Simulation summary

* Fe2SnSi [P-6m2]: DFT (PBEsol) E_f -0.12 eV per atom
* Se [#221]: r2SCAN+D3(BJ) density of states within about 0.2 eV of the Fermi energy 0.460 states/eV per atom, average Fermi velocity 16.79 10⁵ m/s, relative energy vs. the P3221 polymorph 211.8 meV atom⁻¹
* ZrSi3O8 [P-4m2], +3% biaxial strain in the (001) plane: DFT (PBEsol) perpendicular strain ε_⊥ along the (001) normal -4.234 %
* ordered K0.5Li0.5O4I [#166]: MACE-MPA-0 (machine-learned potential) (remark: without LO-TO splitting) top zone-centre optical mode 852 cm⁻¹
* Ti6CN5 [#12], +2.25% biaxial strain in (100), no Poisson relaxation: PET-OMat-S (machine-learned potential) ΔE vs. the undeformed cell 18.64 meV atom⁻¹, avg. in-plane stress (+ = tension) 13.05 GPa
* ordered Sc0.5In0.5N [#166], uniaxial [0001] strain of +3%: DFT (PBE) directional harmonic mean hole mass ⟨1/m_h*⟩⁻¹ 0.437 m_0, ΔE vs. the undeformed cell 10.44 meV atom⁻¹, uniaxial normal stress (compression negative) 9.138 GPa
* Bi2Sb4Te9, sheet, -2% biaxial strain in its plane: rSCAN E_vac − E_VBM 5.17 eV
* MnFeNi2 [Pmmm], -0.75% biaxial strain in the (010) plane: DFT (PBEsol) density of states within about 0.4 eV of the Fermi energy 0.974 states/eV per atom, maximum site-projected spin moment 2.799 Bohr magnetons, ΔE vs. the undeformed cell 1.049 meV atom⁻¹, avg. in-plane stress (+ = tension) -1.941 GPa
* ordered VS0.5Se0.5Te [#8]: rVV10 average distance from the V site to its 6 nearest neighbors 2.599 Å
* delta′-NbN [#194]: DFT (PBE) lowest optical phonon frequency at Γ (imaginary shown as negative) 166.8 cm⁻¹
* ordered Cd0.125Zn0.875S0.75Te0.25 [#156], +1.5% biaxial strain parallel to (11-20): DFT (PBEsol) a-axis lattice constant 3.986 Å, cell parameter along the c axis 26.36 Å, mass per unit volume 4.724 g cm⁻³, mean nearest-neighbour (NN) spacing 2.381 Å, minimum first-shell distance around Zn 2.318 Å, first-shell Zn bond distance (max.) 2.650 Å
* SrAu2Se4 [I41/a]: DFT-LDA E_f -0.62 eV per atom
* Ga2TeSe [R3m], -0.75% biaxial strain in the (0001) plane: MACE-MPA-0+D3(BJ) (machine-learned potential) cell volume per atom 26.7 Å3/atom
* In2ScYO6 [#146]: MACE-MPA-0 (machine-learned potential) bulk modulus K 151 GPa
* zinc blende ZnO, +3% biaxial strain parallel to (111): DFT (PBEsol) average electron effective mass 0.10 m_0; vs lab value: unstrained ZnO (hexagonal (C6v), P63mc): electron mass = 0.28 m_e (single crystal)
* MoSiC2 [P3m1]: DFT (PBE) (remark: without LO-TO splitting) top zone-centre optical mode 760 cm⁻¹
* NbRuO4 [#65], +2.4% biaxial strain in (100), no Poisson relaxation: MACE-MPA-0 (machine-learned potential) ΔE vs. the undeformed cell 19.62 meV atom⁻¹, avg. in-plane stress (+ = tension) 10.78 GPa
* Ga2AsN3 [#146]: r2SCAN meta-GGA density of states within about 0.4 eV of the Fermi energy 0.137 states/eV per atom
* LaB2O4Cl [#2], at a pressure of 8 GPa: DFT (PBEsol) first-shell La bond distance (max.) 2.654 Å, relative volume variation -8.753 %
* inverse perovskite PbCa3O, at a pressure of 3 GPa: PET-OMAD-S (machine-learned potential) lowest optical phonon frequency at Γ (imaginary shown as negative) 115.5 cm⁻¹
* Ta2ZrC3 [#164], uniaxial [0001] strain of +1.6%: DFT (PBEsol) lowest optical phonon frequency at Γ (imaginary shown as negative) 99.46 cm⁻¹
* forsterite (Mg2SiO4), ε = -4.5% along [100], all other strain components zero: rigid-ion Morse (force field) ΔE vs. the undeformed cell 13.06 meV atom⁻¹, uniaxial normal stress (compression negative) -9.272 GPa
* SnWS5 [C2]: WC (remark: doubtful: the gap is so narrow that the bands may be inverted) average electron effective mass 0.21 m_0
* Co2VTiSi2 [#11], -1% biaxial strain parallel to (001): MACE-MPA-0 (machine-learned potential) cell volume per atom 12.5 Å3/atom
* HgSnSeTe, 2D form: DFT (PBE) (remark: doubtful) electron affinity χ 4.49 eV
* Al3NPAs [#156]: DFT (PBE) E_f -0.50 eV per atom
* CoCd [P-6m2]: MACE-MPA-0 (machine-learned potential) bulk modulus K 114 GPa
* ZrHfAl4C5 [#160], at a pressure of 6 GPa: DFT (PBE) density of states within about 0.4 eV of the Fermi energy 0.152 states/eV per atom
* PbO [#31], +1.6% biaxial strain in (010), no Poisson relaxation: DFT-LDA (remark: doubtful) ΔE vs. the undeformed cell 5.163 meV atom⁻¹, avg. in-plane stress (+ = tension) 2.792 GPa
* ordered Mg0.6Cd0.4O [#139], +2.4% biaxial strain parallel to (100): DFT (PBE) average electron effective mass 0.22 m_0
* AgLi3 [#225]: DFT (PBEsol) density of states within about 0.2 eV of the Fermi energy 0.374 states/eV per atom, average Fermi velocity 7.470 10⁵ m/s, Hill-averaged shear modulus G_H 8.28 GPa, VRH-averaged elastic modulus E 22.62 GPa, relative energy vs. the P63/mmc polymorph -5.74 meV atom⁻¹, polycrystalline Poisson's ratio ν (Hill average) 0.367
* ordered AlSb0.25As0.75 [#215]: PBE+D3 cell volume per atom 24.8 Å3/atom